Simulation summary

r²SCAN gives the (331) surface of L21 Co2VAl a γ_surf of 2.98 J m-2.
r2SCAN+rVV10 gives the (001) surface of tetragonal MgHg3Te4 [I-42m] a γ_surf of 0.23 J m-2.
r²SCAN predicts that the (11-1) surface of monoclinic RhBi2 [P2_1/c] has a γ_surf of 0.84 J m-2.
r²SCAN predicts that the (021) surface of Sc2Fe2RuAl [Cmcm] has a γ_surf of 1.93 J m-2.